Formula; Case; Theory; Remark; Result
α-AlF₃(011̄2) with one extra AlF₃ formula unit; ligand transfer F* + SiI(CH3)3 → I* + SiF(CH3)3, which hands I to the added Al atom (originally bonded to 5 F), surface unit cell of 1.92 nm²; transition-state theory on r2SCAN+rVV10; "this method missed its lab check on barriers; a higher saddle may lie on the way; a lower path may exist; the barrier may be largely the molecule's release from another site; the products lie above the transition state"; "log10 k (k in s⁻¹) at 150 °C, starting from the adsorbed state -7.8; log10 k (k in s⁻¹) at 250 °C, starting from the adsorbed state -3.8; log10 k (k in s⁻¹) at 350 °C, starting from the adsorbed state -1.1"
clean Ge(111)-2×2 with adatoms; "reaction Si3H8(g) → Si3H7* + H* (dissociative adsorption; Si3H7 goes to the Ge rest atom and H to the Ge adatom) at an adatom and the nearest rest atom (bare Ge and bare Ge), 1.66 nm² cell"; transition-state theory on r2SCAN+rVV10; this method missed its lab check on barriers; "log10 k (s⁻¹) for barrier crossing from the adsorbed state, 300 °C 6.1; log10 k (s⁻¹) for barrier crossing from the adsorbed state, 400 °C 6.7; log10 k (s⁻¹) for barrier crossing from the adsorbed state, 500 °C 7.2"
(101) surface of α-cristobalite SiO₂ with 4.9 Q³ silanols per nm²; "reaction O-AlMeCl* + H2O2 → O-AlCl(OMe)* + H2O (oxidant's insertion; following O-H* + AlMe2Cl → O-AlMeCl* + CH4; the grafted Al is bonded to one O and one OH of the surface), 1.63 nm² surface cell"; transition-state theory on r2SCAN+rVV10; "not checked against measurements; a higher saddle may lie on the way"; "log10 k for the surface reaction of the adsorbed reactant (k in s⁻¹, 300 °C) 3.3; log10 k for the surface reaction of the adsorbed reactant (k in s⁻¹, 400 °C) 4.7"
(0001) face of β-Si₃N₄ bearing 6.0 NH₂ and 6.0 NH per 100 Å²; "reaction N-H* + N-Ti(NMe2)3* → (N)2Ti(NMe2)2* + HNMe2 (later ligand exchange; following N-H* + Ti(NMe2)4 → N-Ti(NMe2)3* + HNMe2; the grafted Ti is bonded to one NH of the surface), 1.50 nm² surface cell"; transition-state theory on r2SCAN+rVV10; "this method missed its lab check on barriers; may be largely strain"; "decadic logarithm of the unimolecular rate constant in s⁻¹ for barrier crossing at 100 °C -1.3; decadic logarithm of the unimolecular rate constant in s⁻¹ for barrier crossing at 200 °C 1.7; decadic logarithm of the unimolecular rate constant in s⁻¹ for barrier crossing at 300 °C 3.6; decadic logarithm of the unimolecular rate constant in s⁻¹ for barrier crossing at 400 °C 5.0"
3C-SiC(001)-2×1 with H on all other surface sites; reaction CH3* + H* → CH4(g) (recombinative desorption) at the two atoms of one dimer (Si-CH3 and Si-H), surface cell area 1.52 nm²; transition-state theory on rev-vdW-DF2//r2SCAN+rVV10; "r2SCAN+rVV10 missed its lab check on barriers; a higher saddle may lie on the way; other bonds change too"; "common logarithm of the reaction rate constant over the barrier (s⁻¹) at T = 1100 °C 1.9; common logarithm of the reaction rate constant over the barrier (s⁻¹) at T = 1350 °C 3.8; common logarithm of the reaction rate constant over the barrier (s⁻¹) at T = 1600 °C 5.2"
hydroxylated monoclinic-phase HfO₂(1̄11) at 2.3 terminal plus 2.3 bridging OH per nm²; reaction OH* + MeOH → OMe* + H2O (surface group's replacement), 1.31 nm² surface cell; transition-state theory on rev-vdW-DF2//r2SCAN+rVV10; "not checked against measurements; the barrier may be largely the molecule's release from another site; the products lie above the transition state"; "log10 k for the surface reaction of the adsorbed reactant (k in s⁻¹, 100 °C) 7.6; log10 k for the surface reaction of the adsorbed reactant (k in s⁻¹, 200 °C) 8.6; log10 k for the surface reaction of the adsorbed reactant (k in s⁻¹, 300 °C) 9.3; log10 k for the surface reaction of the adsorbed reactant (k in s⁻¹, 400 °C) 9.8"
clean InP(110); "reaction Mg(C5H5)2(g) → MgC5H5* + C5H5* (dissociative adsorption; MgC5H5 goes to the In atom and C5H5 to the P atom) at two top atoms that face each other across a trough (bare In and bare P), 1.47 nm² cell"; transition-state theory on rev-vdW-DF2//r2SCAN+rVV10; "r2SCAN+rVV10 missed its lab check on barriers; a lower path may exist"; "log10(k/s⁻¹) from an intermediate at 400 °C 3.5; log10(k/s⁻¹) from an intermediate at 550 °C 5.0; log10(k/s⁻¹) from an intermediate at 700 °C 6.0"
bare A face of GaAs(111) reconstructed with 2×2 periodicity; "reaction AsH2C(CH3)3(g) → AsHC(CH3)3* + H* (dissociative adsorption; AsHC(CH3)3 goes to the Ga atom and H to the As atom) at two bonded surface atoms (bare Ga and bare As), surface cell area 1.66 nm²"; transition-state theory on HSE06-D3(BJ)//r2SCAN+rVV10; r2SCAN+rVV10 missed its lab check on barriers; "log10 k (s⁻¹) for barrier crossing from the adsorbed state, 400 °C 4.4; log10 k (s⁻¹) for barrier crossing from the adsorbed state, 550 °C 5.9; log10 k (s⁻¹) for barrier crossing from the adsorbed state, 700 °C 7.0"